Computed values

r2SCAN run on Cu2Zn3 (space group P-3m1) finished: permittivity at 633 nm (ε1) = -18, permittivity at 633 nm (ε2) = 10
r2SCAN+U+rVV10 run on Cl₈HgMn₂Tl (space group P1̄) finished: nearest neighbours (Mn–Cl) = 2.33 Å, nearest neighbours (Hg–Cl) = 2.57 Å, nearest neighbours (Tl–Cl) = 3.24 Å
r2SCAN run on Sc5Ni2RhIn2 (space group P4/mbm) finished: interband ε2 (0.5 eV) = 83, interband ε2 (0.75 eV) = 51, interband ε2 (1 eV) = 41, interband ε2 (1.25 eV) = 32, interband ε2 (1.5 eV) = 22, interband ε2 (2 eV) = 16
r2SCAN run on Pd6Zn (space group R-3m) finished: absorption of a small sphere in water (400 to 700 nm) = 19 μm²/μm³, absorption of a small sphere in water (700 to 1350 nm) = 4.1 μm²/μm³
r2SCAN+U+rVV10 run on Cl₂H₂Mn (space group C2/m) finished: site moments (Mn) = 4.50 μB, site moments (Cl) = 0.08 μB
r2SCAN run on Na2Si3O7·H2O (space group P21/c) finished: hole mass (at 7° from c) = 45 m_e
r2SCAN run on CTeY₂ (space group P6₃/mmc) finished: interband ε2 (3 eV) = 4.8, interband ε2 (5 eV) = 9.4
r2SCAN run on Rh₄Sn₃Te (space group Pm) finished: calculated band gap with spin-orbit coupling = 0.00 eV
r2SCAN+rVV10 run on AgGaCl₄ (silver tetrachlorogallate) (space group I4̄) finished: electron mass (in the ab plane) = 0.48 m_e, electron mass (along c) = 0.47 m_e
HSE06 run on FeBO3 (space group P63/mmc) finished: sizes of the largest moments within atomic spheres (Fe) = 4.08 μB [measured: FeBO3 (R-3c): ordered moment 4.7 μB (for Fe, 77 K)]
r2SCAN run on NiV4S8 (space group C2/m) finished: mean Bader basin volume (Ni) = 10.4 Å³, mean Bader basin volume (V) = 9.0 Å³, mean Bader basin volume (S) = 21.8 Å³
r2SCAN+rVV10 run on CaIPSr (space group R3m) finished: electron mass (in the ab plane) = 0.44 m_e, electron mass (along c) = 0.48 m_e